First-principles data

- diamond cubic Si, H_i-Se_Si pair, charge 0, spin 1/2, about C3v symmetry, nucleus: Si with 4 Si at 2.36 Å, 5.86 Å from the atom with the most spin, mean of 6 alike: HSE06 hybrid DFT (remark: the cell is far too small for this state; the isotropic part lacks core polarization) smallest-magnitude principal value of the ²⁹Si hyperfine tensor -15.4 MHz, ²⁹Si hyperfine parameter A2 (principal values ordered by magnitude) -15.8 MHz, largest-magnitude principal component of A(²⁹Si) -17.2 MHz